When a neutral In-on-Rh antisite in Y3Rh3In2 [P6_3/mcm] (32-atom cell, chemical potentials of the pure elements) is calculated with DFT-HSE06 (remark: doubtful: it includes the strain energy of another functional's geometry), the formation energy is 1.56 eV.
We ran SevenNet-0 (machine-learned potential) on a neutral La self-interstitial in La2BiTe [I4_1/amd] (32-atom cell, chemical potentials of the pure elements) and found that its formation energy is 2.67 eV.
When a neutral vacancy on the Zr sublattice (next to 3 C and 3 N) in Hf3Zr2C2N3 [Cm] (30-atom cell, chemical potentials of the pure elements) is calculated with PET-OMAD-S (machine-learned potential), the formation energy is 5.62 eV.
We ran r2SCAN+D3(BJ) on a neutral N-on-Ga antisite (site 1 of 3) in Ga3Al3NAs5 [Pm] (24-atom cell, chemical potentials of the pure elements) and found that its formation energy is 4.20 eV.